Computed values

## gaseous InH2(OH2)⁻, in loosely held pieces, anion of: aquadihydridoindium
ωB97M-V//ωB97X-D3(BJ) results
ground-state spin multiplicity: 1

## gaseous HfCpCl2⁺, cation of: dichloro(cyclopentadienyl)hafnium
ωB97M-V//ωB97X-D3(BJ) results
ground-state spin multiplicity: 1

## gaseous WMe3⁻, anion of: trimethyltungsten
ωB97M-V//ωB97X-D3(BJ) results
remark: spin-contaminated
ground-state spin multiplicity: 3

## gaseous WSCl, name: chlorosulfidotungsten
ωB97M-V//ωB97X-D3(BJ) results
ground-state spin multiplicity: 4

## gaseous ZrF2(NH2)⁻, anion of: amidodifluorozirconium
ωB97M-V//ωB97X-D3(BJ) results
ground-state spin multiplicity: 1

## gaseous Ni(guan)2, guan: N,N'-diisopropyl-2-dimethylamidoguanidinato
ωB97M-V//PBE0-D3(BJ) results
remark: a ground state's spin is unsure
ground-state spin multiplicity: 1

## gaseous TiCl(NMe2), name: chloro(dimethylamido)titanium
ωB97M-V//ωB97X-D3(BJ) results
ground-state spin multiplicity: 3

## gaseous RuOBr⁺, cation of: bromooxoruthenium
ωB97M-V//ωB97X-D3(BJ) results
remark: a ground state's spin is unsure
ground-state spin multiplicity: 1

## gaseous SiBr3
ωB97M-V//PBE0-D3(BJ) results
ground-state spin multiplicity: 2

## gaseous MoHCp2
ωB97M-V//ωB97X-D3(BJ) results
ground-state spin multiplicity: 2

## gaseous TiCpH2⁻, anion of: (cyclopentadienyl)dihydridotitanium
ωB97M-V//ωB97X-D3(BJ) results
ground-state spin multiplicity: 3

## gaseous RuH(PF3)3⁺, cation of: hydridotris(trifluorophosphine)ruthenium
ωB97M-V//ωB97X-D3(BJ) results
ground-state spin multiplicity: 1

## gaseous IrMe⁻, anion of: methyliridium
ωB97M-V//ωB97X-D3(BJ) results
ground-state spin multiplicity: 2

## gaseous MoO
ωB97M-V//PBE0-D3(BJ) results
ground-state spin multiplicity: 5

## gaseous Ga(EtCp)
ωB97M-V//PBE0-D3(BJ) results
ground-state spin multiplicity: 1

## gaseous YH⁻, anion of: yttrium monohydride
ωB97M-V//ωB97X-D3(BJ) results
ground-state spin multiplicity: 2

## gaseous CuH
ωB97M-V//PBE0-D3(BJ) results
ground-state spin multiplicity: 1

## gaseous Zr(MeCp)(OMe)⁺, cation of: methoxo(methylcyclopentadienyl)zirconium
ωB97M-V//ωB97X-D3(BJ) results
ground-state spin multiplicity: 2

## gaseous NiCl2(NCMe), NCMe: acetonitrile
ωB97M-V//PBE0-D3(BJ) results
ground-state spin multiplicity: 3

## gaseous ZrMeF2⁻, anion of: difluoro(methyl)zirconium
ωB97M-V//ωB97X-D3(BJ) results
ground-state spin multiplicity: 1

## gaseous MoCp(OH), name: (cyclopentadienyl)(hydroxo)molybdenum
ωB97M-V//ωB97X-D3(BJ) results
ground-state spin multiplicity: 3

## gaseous AlH(OiPr)⁻, anion of: hydrido(isopropoxo)aluminium
ωB97M-V//ωB97X-D3(BJ) results
ground-state spin multiplicity: 1

## gaseous Co(SiH2Cl)(tmeda)Cl, tmeda: tetramethylethylenediamine
ωB97M-V//ωB97X-D3(BJ) results
ground-state spin multiplicity: 4

## gaseous W(NtBu)⁺, cation of: (tert-butylimido)tungsten
ωB97M-V//ωB97X-D3(BJ) results
ground-state spin multiplicity: 4